Simulation summary

Compound	Space group	Functional	Result
Ca1 Li1 Np2 O8	Cm	r²SCAN+U	E_hull 67 meV/atom; mass density 6.55 g/cm³
Ca2RhPt3Ge4	P-4m2	r²SCAN	ρ × λ (worst axis) 88.0 ×10⁻¹⁶ Ω m²
Ag4CuF7	C2/m	r²SCAN	formation energy per atom -1.36 eV/atom
Al1 Pd2 Y2	C2/c	r²SCAN	V_zz at the Y nucleus 4.57 ×10²¹ V/m²; η_Q(Y) 0.40; V_zz at the Pd nucleus 13.4 ×10²¹ V/m²; η_Q(Pd) 0.29; absolute value of the nuclear quadrupole coupling constant of palladium 213 MHz; max. NQR freq. (Pd) 63.0 MHz
C3 In3 Nb2 Sc4	C2/c	r²SCAN	ħω_p 2.95 eV; r.m.s. Fermi speed 3.39 ×10⁵ m/s; ρ_0 × λ 21.3 ×10⁻¹⁶ Ω m²; minimum plasma energy ħω_p 1.29 eV; max. plasma freq. 3.61 eV; ρλ along the most favorable axis 14.5 ×10⁻¹⁶ Ω m²
Bi1 O1 Se2 Y1	P4/nmm	r²SCAN + spin-orbit coupling	valence-band spin splitting 0.00 meV; valence-band spin-splitting strength α_v 0.00 eV Å; CB spin splitting 0.00 meV; linear spin-splitting coefficient of the conduction band 0.00 eV Å
LaPd4Au	F-43m	r²SCAN	unscreened plasma energy of the conduction electrons 4.38 eV; energy of the lowest plasmon mode 9.95 eV; solar absorptance of an opaque sample 43 %; daylight transmittance of a 10 nm film 21 %; ⟨ε_2^inter⟩ (800–2500 nm) 27
Sc3In2	R-3m	r²SCAN	interband ε_2 at 3 eV 14; interband ε_2 at 5 eV 9.7